rVV10 predicts that CuAgB2O4 (space group C2) has a hole mass (harmonic mean over directions) of 2.318 m_e, a shear modulus (Hill average) of 23.77 GPa, a Young's modulus (Hill average) of 63.96 GPa, a highest zone-centre vibration of the computed cell of 1207 cm⁻¹, an energy of mixing from AgBO2 and CuBO2 in the C2/c structure of 24.76 meV/atom and a Poisson's ratio (Hill average) of 0.345. PET-MAD-S 1.6 (machine-learned potential) gives LiAuH2 (space group R-3m) (-1.5% uniaxial strain along [0001]) a volume of 10.6 Å³ per atom.